1. ScVO3 [R3c]: DFT-PBEsol energy of formation -2.97 eV per atom